Calculations on ZrWC2 (P4/mmm) with PBEsol yield a bulk modulus of 309 GPa.
With LDA, we obtain for Ge2SbScSe5 (P3m1) a bulk modulus of 54 GPa.
Calculations on CdZnO2 (P3m1) with PET-OMAD-S (machine-learned potential) yield a bulk modulus of 116 GPa.
Calculations on L12 MnNi3 with AM05 yield a bulk modulus of 201 GPa.
Calculations on Al7RhTi4 (Pmmm) with PET-OMat-S (machine-learned potential) yield a bulk modulus of 115 GPa.
Calculations on AgAuSn2 (P3m1) with SevenNet-l3i5 (machine-learned potential) yield a bulk modulus of 63 GPa.
With PET-MAD-S 1.6 (machine-learned potential), we obtain for Zr4AlN3 (P63/mmc) a bulk modulus of 163 GPa.
Calculations on trigonal Te with optB88-vdW yield a bulk modulus of 25 GPa. As measured, Te (P3121) has a bulk modulus of 23 GPa (298 K, isothermal).